First-principles data

Compound	Space group	Case	Method	Remark	Surface energy [J/m2]
NiTaGe (010)	Pnma	3.7 Å thin film	r²SCAN	-	2.1
Pr$_{2}$O$_{2}$Te (100)	I4/mmm	5.9 Å thin film	MACE-MPA-0 (machine-learned potential)	-	1.2
Ti3InN	C2/m	(100) surface, 8.9 Å film	GGA-PBEsol	-	1.8
Zn$_{3}$Co$_{2}$Hf$_{3}$ (10$\bar{1}$0)	P$\bar{6}$2m	17.4 Å thin film	r²SCAN	-	2.4
ordered Hf$_{0.5}$Zr$_{1.5}$Au (110)	P4mm	6.9 Å thin film	GGA-PBEsol	-	1.9
SrNi2Si2	I4/mmm	(101) surface, 3.7 Å film	HSE	doubtful: it includes the strain energy of another functional's geometry	1.2
Ag$_{2}$Te$_{3}$ (010)	Immm	8.7 Å thin film	r2SCAN+D3(BJ)	-	0.6
Cu$_{2}$YMg (110)	Fm$\bar{3}$m	11.6 Å thin film	PET-OMat-S (machine-learned potential)	-	1.0
TaPd2	Immm	(010) surface, 9.6 Å film	HISS	doubtful: it includes the strain energy of another functional's geometry	2.7
AgPdCaSi$_{2}$ (100)	I$\bar{4}$m2	6.3 Å thin film	HSEsol	doubtful: it includes the strain energy of another functional's geometry	1.3
NiIrMo$_{2}$Ge$_{2}$ (001)	P$\bar{4}$m2	18.9 Å thin film	BLYP	doubtful: it includes the strain energy of another functional's geometry	0.9
VBaAs$_{2}$O$_{8}$ (100)	C2/m	4.1 Å thin film	GGA-PBEsol	-	1.2
VYbO$_{4}$ (100)	I4$_{1}$/amd	3.5 Å thin film	PET-OMat-S (machine-learned potential)	-	0.6
SnSr$_{4}$P (101)	P4/mmm	4.4 Å thin film	GGA-PBEsol	-	0.4
BaPd2Ga	Pmmn	(100) surface, 8.7 Å film	r2SCAN+SOC	-	0.9
anticotunnite Mg$_{2}$Si (001)	-	16.0 Å thin film	optB86b-vdW	doubtful: it includes the strain energy of another functional's geometry	0.9